Formula, Space group, System, Theory, Result
ordered ScSe0.5S0.5, R3m, -, optB88-vdW, formation enthalpy -1.93 eV per atom
LaZrNi2Ge2, P-3m1, -, RPA@r²SCAN, formation enthalpy -0.78 eV per atom
LiScPtSn, F-43m, +3% biaxial strain in the (001) plane, TPSS, energy relative to the unstrained structure 12.60 meV atom⁻¹; mean biaxial stress (tension positive) 4.038 GPa
TiIrP, F-43m, at 2 GPa, HISS, atomic volume 15.5 Å³/atom